DFT results

polar orthorhombic (Pca21) HfO₂, (011) thin film under +3% biaxial strain by r2SCAN+rVV10 => cell volume normalized per cation site 34.37 Å^3, average polar distortion amplitude per anion, measured from the fluorite positions 0.250 angstrom, average in-plane stress (positive = tensile, negative = compressive) 9.9 GPa
near-interfacial V_O in an amorphous Hf₀.₅Zr₀.₅O₂/SiO₂ bilayer, both layers amorphous, distance to interface 1 = 0.3 Å, in a-Hf₀.₅Zr₀.₅O₂, nearest neighbors 1 × Si, 1 × Zr by HSE (remark: one site in one model; a lower structure may be missing; this method missed its lab check; includes rebonding) => ΔQ = (Σ mi ΔR_i²)^½ between charge states +2 and 0 14.3 amu^½ Å
tungsten disilicide, step along [3-31] on the (110) surface, C11b structure, unreconstructed, one layer high, from the vicinal (3 2 -3) surface with terraces 5.7 Å wide by GGA-PBEsol (remark: such dipoles came out smaller than the few measured ones) => electric dipole moment of one repeat length of step (positive for work function change ΔΦ < 0) -0.058 D
gas-phase reaction SbH2(SiH3) → SbH2 + SiH3 by CCSD(T)//PBE0-D3(BJ) => bond dissociation enthalpy (BDE) at 298 K 240.7 kJ/mol
perovskite-phase SrTiO₃ with Nb occupying 1 of the Ti sites and N occupying 1 of the O sites in 4 formula units, 0 K clamped monodomain response, lowest-energy atomic arrangement found, zero-stress geometry in P4, axes apc ≤ bpc ≤ cpc by DFT-LDA (remark: the same calculation in r2SCAN+rVV10 missed its lab check; functionals disagree on whether it's polar; the cell is polar, so this may be a frozen ferroelectric's response; omits the quantum motion that keeps real SrTiO3 non-polar) => minimum principal static relative permittivity 56.7, second-largest eigenvalue of the total (electronic + ionic) dielectric tensor 265, largest principal component of the total (electronic + ionic) static dielectric tensor 265
substitutional hydrogen on an oxygen site, H_O, in amorphous indium gallium zinc oxide (In:Ga:Zn = 4:1:1), In-bound H in charge state 0, bond length 1.78 Å, min. H···O separation 2.70 Å by r²SCAN (remark: a learned potential made the glass) => Bader atomic charge of H -0.42 e
NiSi2, B step (close-packed, with a triangular microfacet) on the (111) surface, fluorite structure, unreconstructed, terrace ending in a whole Si-Ni-Si layer, one layer high, from the vicinal (331) surface with terraces 7.7 Å wide, second lowest-energy edge termination in PBEsol at midway chemical potentials, whose least coordinated atom is Ni with 4 neighbours, with 1 fewer Si atom per period than the crystal and its terraces would have by LDA on rescaled PBEsol geometries (remark: such dipoles came out smaller than the few measured ones) => electric dipole moment of one repeat length of step (positive for work function change ΔΦ < 0) -0.182 D
CCHCHCHC* dissociation to CCHCCHC* + H* at the (111) surface of nickel by RPBE//rev-vdW-DF2 => barrier height from the adsorbed reactant to the transition state 1.68 eV